First-principles data

## KYO2 (P63/mmc)
r2SCAN results
a-axis length: 3.451 Å
lattice constant c: 12.42 Å
density: 4.147 g/cm3
nearest-neighbor distance averaged over all atoms: 2.425 Å

## tetragonal Ni3Ga2Al (No. 123)
r2SCAN results
a-axis length: 2.887 Å
lattice constant c: 8.530 Å
density: 7.997 g/cm3
nearest-neighbor distance averaged over all atoms: 2.486 Å